r²SCAN predicts that the (221) surface of LiPd2Sn (space group Fm-3m) has a γ_surf of 1.0 J m⁻².
r2SCAN+rVV10 gives the (010) surface plane of ordered GaSb0.5As0.5 (space group #31) a γ_surf of 0.7 J m⁻².
r²SCAN gives KHg2F5 (space group #14) an E_f of -2.0 eV per atom.
r²SCAN gives the (021) surface plane of BeSiO3 (space group #9) (remark: may be polar) a γ_surf of 1.4 J m⁻².
r2SCAN+U gives Hg2Ni3TeO8 (space group #12) an E_f of -1.0 eV per atom.
r²SCAN predicts that MnP-type PdGe (space group Pnma) has a calculated electronic band gap of 0.0 eV.
r²SCAN predicts that BaMgBiH (space group #129) has a density of 5.77 g/cm^3, an energy relative to competing phases of 12 meV per atom and a cohesive energy of the solid of 2.88 eV per atom.
r²SCAN predicts that Ca2ScNbO6 (space group #14) has a V/N of 12 A^3/atom.
r²SCAN gives Pr3Os4Al12 (space group #194) a shear elastic modulus of 81 GPa and a tensile modulus of 202 GPa.
HSE gives Mg6ZnBe5Si6O24 (space group P1) a calculated smallest valence-to-conduction band separation at the same k-point of 6.59 eV.
r2SCAN+U predicts that YbCuO2 (space group R-3m) has a V/N of 15 A^3/atom.
r2SCAN+DMFT at 600 K with no U on the anions and a fixed double counting predicts that NaMn2Te3 (space group #12) has an α_sol (200 nm insulator film, DMFT) of 90 %, an optical absorption edge of the insulator at α = 5 μm⁻¹ from dynamical mean-field theory of 0.8 eV, an absorption coefficient at a wavelength of 5000 nm from dynamical mean-field theory of 0.0 per μm and a reflectivity at 5000 nm (DMFT) of 27 %.
Boltzmann transport at a constant relaxation time (r2SCAN's bands fitted to HSE06's, with spin-orbit coupling) predicts that silver bismuth ditelluride (AgBiTe2) (space group #160) (temperature: 300, bands: hse06, doping: 20) has a CRTA Seebeck coefficient α at a p-type carrier density of 10²⁰ cm⁻³ and 300 K of 154 μV K⁻¹, a hole m*_cond at p = 10²⁰ cm⁻³ and 300 K of 0.63 m_0, a p-type Fermi surface complexity factor N_v*K* at 10²⁰ cm⁻³ and 300 K of 3.2, a maximum p-type power factor at 300 K (τ = 10 fs) of 13.7 μW/(cm K²), a doping-optimized p-type power factor along the most favorable axis at 300 K for a 10 fs scattering time of 15.2 μW/(cm K²) and a thermoelectric power factor (PF) anisotropy ratio, best/worst axis, with hole doping optimised for the best axis (T = 300 K) of 1.4.
r²SCAN gives GdBiV2O8 (space group #119) (remark: the magnetic order is undecided) a net magnetization of 0.6 μ_B/atom.
r²SCAN gives the (112) surface plane of ordered CdTe0.5S0.5 (space group #115) an ionization potential of 5.7 eV.
r2SCAN+rVV10 predicts that bismuth iodate sulfate (Bi(IO3)(SO4)) (space group #14) has a net magnetization of 0.0 μ_B/atom.